DFT results

[DD-r2SCAN] monoclinic hafnia, Ti–N complex (Ti(Hf)–Nᵢ), total spin moment of 0 μB in the -1 charge state and 1 μB in the -2 charge state, with a metastable structure in the -1 charge state (remark: one charge is never the lowest (negative U)): configuration coordinate displacement ΔQ for the -1/-2 transition = 1.62 amu^½ Å, largest atomic displacement between the -1 and -2 charge states = 0.12 Å
[DD-r2SCAN] 4H-silicon carbide, As–H complex (As(Si)–Hᵢ), at the k site of the Si sublattice, magnetization 0 μB (charge state +2) and 1 μB (charge state +1), metastable geometry in charge state +2 (remark: one charge is never the lowest (negative U); the pair isn't bound at some charges): configuration coordinate displacement ΔQ for the +2/+1 transition = 2.66 amu^½ Å, largest atomic displacement between the +2 and +1 charge states = 1.90 Å
[HSE06] Si_Hf near the a-HfO₂/a-In₃GaZn₂O₈ interface, a-In₃GaZn₂O₈ side, 0.2 Å from interface 1, site with 6 O nearest neighbors (remark: one site in one model; a metastable level; the glass itself may hold the carrier; includes a wider rearrangement of the stack; this method missed its lab check; includes rebonding): configuration coordinate displacement ΔQ for the +1/0 transition = 22.8 amu^½ Å
[DD-r2SCAN] diamond (carbon), As–vacancy complex (As(C)–Vac(C)), μ_tot(q = 0) = 1 μB, μ_tot(q = -1) = 0 μB: configuration coordinate displacement ΔQ for the 0/-1 transition = 0.26 amu^½ Å, largest atomic displacement between the 0 and -1 charge states = 0.04 Å
[HSE06] wurtzite ZnO (P63mc), Cu on Zn's site next to a vacancy of Zn, net spin 2 μB at charge -1 and 1 μB at charge -2, in a metastable form at charge -1: configuration coordinate displacement ΔQ for the -1/-2 transition = 2.31 amu^½ Å, largest atomic displacement between the -1 and -2 charge states = 0.20 Å
[HSE06] gallium(III) arsenide, B–vacancy complex (B(Ga)–Vac(As)), μ_tot(q = +3) = 0 μB, μ_tot(q = +2) = 1 μB (remark: one charge is never the lowest (negative U)): configuration coordinate displacement ΔQ for the +3/+2 transition = 5.05 amu^½ Å, largest atomic displacement between the +3 and +2 charge states = 0.38 Å
[HSE06] gallium(III) nitride, H–N complex (Hᵢ–Nᵢ), μ_tot(q = +2) = 0 μB, μ_tot(q = +1) = 1 μB (remark: the pair isn't bound at some charges): configuration coordinate displacement ΔQ for the +2/+1 transition = 2.53 amu^½ Å, largest atomic displacement between the +2 and +1 charge states = 0.22 Å
[HISS] hexagonal La2O3 (P-3m1), Sr on La's site, net spin 2 μB at charge +1 and 1 μB at charge 0 (remark: the same atoms are lower as another defect): configuration coordinate displacement ΔQ for the +1/0 transition = 3.85 amu^½ Å, largest atomic displacement between the +1 and 0 charge states = 0.14 Å
[HSE06] oxygen vacancy near the GeO₂/Ge(001) interface, a-GeO₂ side, 2.7 Å from interface 1, site with 2 Ge nearest neighbors (remark: one site in one model; one charge is only metastable; includes a wider rearrangement of the stack; its rebonding leaves an atom further out short of a bond; not converged with the cell's size; this method missed its lab check; includes rebonding): configuration coordinate displacement ΔQ for the 0/-2 transition = 26.8 amu^½ Å
[DD-r2SCAN] beta-gallium(III) oxide (C2/m, no. 12), S–vacancy complex (S(O)–Vac(O)), O sites: CN = 3 to Ga, d_avg = 1.91 Å, and CN = 3 to Ga, d_avg = 1.91 Å, M = 0 μB (q = +2), 1 μB (q = +1), metastable at q = +2 (remark: one charge is never the lowest (negative U)): configuration coordinate displacement ΔQ for the +2/+1 transition = 6.95 amu^½ Å, largest atomic displacement between the +2 and +1 charge states = 0.76 Å
[DD-r2SCAN] aluminum nitride, C at the Al position, μ_tot(q = +1) = 0 μB, μ_tot(q = 0) = 1 μB: configuration coordinate displacement ΔQ for the +1/0 transition = 3.67 amu^½ Å, largest atomic displacement between the +1 and 0 charge states = 0.61 Å
[HISS] θ-aluminum oxide, N at the O position, O site with 3 Al ligands, mean bond length 1.79 Å, net spin moment 0 μB when the charge is +1 and 1 μB when it is 0: configuration coordinate displacement ΔQ for the +1/0 transition = 3.52 amu^½ Å, largest atomic displacement between the +1 and 0 charge states = 0.54 Å
[r2SCAN] alpha-quartz SiO2 (P3221), Al on Si's site next to C on Si's site, net spin 1 μB at charge 0 and 0 μB at charge -1: configuration coordinate displacement ΔQ for the 0/-1 transition = 5.83 amu^½ Å, largest atomic displacement between the 0 and -1 charge states = 0.68 Å
[r2SCAN] rutile GeO2 (P42/mnm), N on O's site, net spin 1 μB at charge 0 and 0 μB at charge -1: configuration coordinate displacement ΔQ for the 0/-1 transition = 1.66 amu^½ Å, largest atomic displacement between the 0 and -1 charge states = 0.13 Å
[r2SCAN] CaF2 (Fm-3m), La on Ca's site, net spin 0 μB at charge +1 and 1 μB at charge 0: configuration coordinate displacement ΔQ for the +1/0 transition = 2.66 amu^½ Å, largest atomic displacement between the +1 and 0 charge states = 0.17 Å
[HSE06] bixbyite indium(III) oxide, N–vacancy complex (N(O)–Vac(O)), total spin moment of 1 μB in the +2 charge state and 0 μB in the +1 charge state, with a metastable structure in the +1 charge state (remark: one charge is never the lowest (negative U)): configuration coordinate displacement ΔQ for the +2/+1 transition = 3.33 amu^½ Å, largest atomic displacement between the +2 and +1 charge states = 0.36 Å
[HSE06] diamond cubic Si (Fd-3m), Bi on Si's site next to C on Si's site, net spin 0 μB at charge +1 and 1 μB at charge 0: configuration coordinate displacement ΔQ for the +1/0 transition = 1.78 amu^½ Å, largest atomic displacement between the +1 and 0 charge states = 0.28 Å
[r2SCAN] monoclinic zirconium dioxide (P2₁/c, no. 14), Mn at the Zr position, μ_tot(q = -1) = 4 μB, μ_tot(q = -2) = 5 μB: configuration coordinate displacement ΔQ for the -1/-2 transition = 2.66 amu^½ Å, largest atomic displacement between the -1 and -2 charge states = 0.25 Å
[DD-r2SCAN] diamond-cubic Ge (Fd-3m), N on Ge's site next to Sn on Ge's site, net spin 1 μB at charge 0 and 0 μB at charge -1: configuration coordinate displacement ΔQ for the 0/-1 transition = 7.02 amu^½ Å, largest atomic displacement between the 0 and -1 charge states = 0.97 Å
[HSE06] interstitial O near the a-Al₂O₃/a-In₃GaZn₂O₈ interface, 2.7 Å into the amorphous In3GaZn2O8 from interface 1, bonded to 1 In + 1 O + 1 Zn at charge +1, bonded to 2 Ga + 1 In at charge -2 (remark: one site in one model; the glass itself may hold the carrier; the defect moves or rebonds away from this site; not converged with the cell's size; this method missed its lab check; includes rebonding): configuration coordinate displacement ΔQ for the 0/-2 transition = 24.3 amu^½ Å
[DD-r2SCAN] β-silicon nitride, C at the Si position, μ_tot(q = -1) = 1 μB, μ_tot(q = -2) = 0 μB (remark: one charge is never the lowest (negative U)): configuration coordinate displacement ΔQ for the -1/-2 transition = 2.35 amu^½ Å, largest atomic displacement between the -1 and -2 charge states = 0.42 Å
[HSE06] an O vacancy near the interface of HfO2/SiO2 on Si(001) (model 2), 3.1 Å into the amorphous HfO2 from interface 3, the second interface of SiO2 with HfO2, at a site bonded to 3 Hf (remark: one site in one model; not converged with the cell's size; this method missed its lab check; includes rebonding): configuration coordinate displacement ΔQ for the +1/0 transition = 22.1 amu^½ Å
[HSE06] interstitial hydrogen near the Al₂O₃/Ge(001) heterointerface, d = 6.8 Å into Ge, interface 2, lower Ge (001)/Al₂O₃, q = +1: bonded to 2 Ge, q = -1: bonded to 1 Ge (remark: one site in one model; a metastable level; not converged with the cell's size; this method missed its lab check; includes rebonding): configuration coordinate displacement ΔQ for the 0/-1 transition = 8.6 amu^½ Å
[HSE06] N on O's site near the interface of amorphous HfO2 on amorphous InGaZn4O7, 2.8 Å into the amorphous HfO2 from interface 2, at a site bonded to 3 Hf + 1 Zn (remark: one site in one model; includes a wider rearrangement of the stack; not converged with the cell's size; this method missed its lab check; includes rebonding): configuration coordinate displacement ΔQ for the +1/-1 transition = 12.6 amu^½ Å